Within LDA, WMoC2 (space group P63/mmc, hexagonal) (+1.5% biaxial strain parallel to (0001), zero out-of-plane strain) is found to have a density of states within about 0.2 eV of the Fermi level of 0.313 states/eV per atom.
Within PBE, Mn2FeNi (space group P4/mmm, tetragonal) is found to have a density of states within about 0.2 eV of the Fermi level of 0.930 states/eV per atom, a spin polarisation near the Fermi level of 35.69 % and a largest spin moment on one atom of 3.405 μB.
Within LDA, tungsten phosphide (space group P-6m2, hexagonal) is found to have a density of states within about 0.2 eV of the Fermi level of 0.370 states/eV per atom and a mean Fermi velocity of 6.978 10⁵ m/s.
Within PBEsol, TaSnS4 (space group Cmmm, orthorhombic) is found to have a density of states within about 0.2 eV of the Fermi level of 0.281 states/eV per atom.
Within r2SCAN, LaY (space group P-6m2, hexagonal) (pressurized to 8 GPa) is found to have a density of states within about 0.2 eV of the Fermi level of 1.298 states/eV per atom.
Co6ZnGeC2 (space group P4/mmm) (-0.8% biaxial strain in the (001) plane) was studied in PBEsol, where its density of states within about 0.2 eV of the Fermi level equals 0.585 states/eV per atom.
Sr2BiNbS6 (space group P4/mmm) was studied in PBE, where its density of states within about 0.2 eV of the Fermi level equals 0.150 states/eV per atom.
Ti3Sb (space group Pm-3n, cubic) (uniaxial [001] strain of -2.4%, laterally clamped) was studied in PBE, where its density of states within about 0.2 eV of the Fermi level equals 1.657 states/eV per atom, its energy relative to the unstrained cell equals 7.090 meV/atom and its uniaxial stress, positive in tension equals -5.186 GPa.
Within PBEsol, Sr2FeTaO6 (space group P4/mmm, tetragonal) (uniaxially strained by +1.6% along [100]) is found to have a density of states within about 0.2 eV of the Fermi level of 0.281 states/eV per atom, a spin polarisation near the Fermi level of -43.14 % and a largest spin moment on one atom of 3.024 μB.
rutile NbO2 (space group P42/mnm) (at 12 GPa) was studied in r2SCAN, where its density of states within about 0.2 eV of the Fermi level equals 0.417 states/eV per atom.
Na6ZnSb2 (space group C2/m, monoclinic) was studied in PBEsol, where its density of states within about 0.2 eV of the Fermi level equals 0.246 states/eV per atom.
TaWSe4 (space group P-6m2, hexagonal) was studied in LAK, where its density of states within about 0.2 eV of the Fermi level equals 0.397 states/eV per atom.
Within PBEsol, CoPdNi2Ge4 (space group Pm, monoclinic) (uniaxially strained by +0.75% along [100]) is found to have a density of states within about 0.2 eV of the Fermi level of 0.311 states/eV per atom, an energy relative to the unstrained cell of 0.185 meV/atom and a uniaxial stress, positive in tension of 0.731 GPa.
Within PBE, TaZrC2 (space group P4/mmm, tetragonal) is found to have a density of states within about 0.2 eV of the Fermi level of 0.290 states/eV per atom, a mean Fermi velocity of 7.466 10⁵ m/s, a shear modulus (Hill average) of 201.2 GPa, a Young's modulus (Hill average) of 484.2 GPa, an elastic constant C11 of 520.9 GPa and an elastic constant C12 of 178.6 GPa.
TaGa3 (space group I4/mmm) was studied in MS2, where its density of states within about 0.2 eV of the Fermi level equals 0.187 states/eV per atom.
Within PBE, IrPdGe2 (space group P21, monoclinic) is found to have a density of states within about 0.2 eV of the Fermi level of 0.535 states/eV per atom.
Within r2SCAN, In4PSb3 (space group P3m1, trigonal) (biaxial ε∥ = -1.6%, (0001) plane) is found to have a density of states within about 0.2 eV of the Fermi level of 0.033 states/eV per atom.
TiPdGe (space group P-62m, hexagonal) (uniaxially strained by -3% along [11-20]) was studied in PBE, where its density of states within about 0.2 eV of the Fermi level equals 0.511 states/eV per atom.
Within PBE, Ru3NiCuAl3 (space group Amm2, orthorhombic) (+1% biaxial strain parallel to (001), zero out-of-plane strain) is found to have a density of states within about 0.2 eV of the Fermi level of 0.955 states/eV per atom, an energy relative to the unstrained cell of 3.508 meV/atom and a mean in-plane stress, positive in tension of 4.237 GPa.
PdPt3SiGe3 (space group Pm, monoclinic) (in the PdNi3SiGe3 lattice) was studied in r2SCAN, where its density of states within about 0.2 eV of the Fermi level equals 0.192 states/eV per atom.
W3Mo2 (space group Fmmm, orthorhombic) was studied in r2SCAN, where its density of states within about 0.2 eV of the Fermi level equals 0.483 states/eV per atom.
Within LDA, B2 ruthenium aluminide (space group Pm-3m, cubic) (uniaxially strained by -4.5% along [001]) is found to have a density of states within about 0.2 eV of the Fermi level of 0.726 states/eV per atom, a mean Fermi velocity of 5.909 10⁵ m/s, an energy relative to the unstrained cell of 22.45 meV/atom and a uniaxial stress, positive in tension of -12.98 GPa.
eta-AuSn4 (space group Ccce, orthorhombic) (biaxial ε∥ = -1.5%, (001) plane) was studied in PBEsol, where its density of states within about 0.2 eV of the Fermi level equals 0.437 states/eV per atom and its mean in-plane stress, positive in tension equals -1.670 GPa.
Within PBE, NaCrN2 (space group I-42d, tetragonal) (biaxial ε∥ = +1.6%, (001) plane) is found to have a density of states within about 0.2 eV of the Fermi level of 0.374 states/eV per atom, a spin polarisation near the Fermi level of 57.89 %, a largest spin moment on one atom of 1.066 μB, an energy relative to the unstrained cell of 1.721 meV/atom and a mean in-plane stress, positive in tension of 1.377 GPa.
YCoGe5 (space group P4/mmm, tetragonal) was studied in PBEsol, where its density of states within about 0.2 eV of the Fermi level equals 0.590 states/eV per atom.
PdNiAg2 (space group Pmmm, orthorhombic) was studied in r2SCAN (remark: doubtful), where its density of states within about 0.2 eV of the Fermi level equals 0.705 states/eV per atom and its spin polarisation near the Fermi level equals -57.22 %.
Within AM05, LaMnCo (space group Imma, orthorhombic) is found to have a density of states within about 0.2 eV of the Fermi level of 0.951 states/eV per atom, a spin polarisation near the Fermi level of -16.61 % and a largest spin moment on one atom of 2.765 μB.
Within PBE, Au2AgCu (space group Fm-3m, cubic) is found to have a density of states within about 0.2 eV of the Fermi level of 0.287 states/eV per atom and a mean Fermi velocity of 12.18 10⁵ m/s.
Within r2SCAN, post-perovskite calcium iridate (pressurized to 4 GPa) (remark: doubtful) is found to have a density of states within about 0.2 eV of the Fermi level of 0.278 states/eV per atom and a largest spin moment on one atom of 0.624 μB.
CoCu (space group Pmm2, orthorhombic) (biaxial ε∥ = +1.5%, (001) plane) was studied in PBE, where its density of states within about 0.2 eV of the Fermi level equals 1.076 states/eV per atom, its spin polarisation near the Fermi level equals -68.69 % and its largest spin moment on one atom equals 1.598 μB.
PtCuSn2 (space group P-3m1, trigonal) was studied in r2SCAN, where its density of states within about 0.2 eV of the Fermi level equals 0.362 states/eV per atom and its mean Fermi velocity equals 9.403 10⁵ m/s.
Au3Ag2Cu2Al2 (space group P3m1) (at 1.5 GPa) was studied in PBEsol, where its density of states within about 0.2 eV of the Fermi level equals 0.277 states/eV per atom.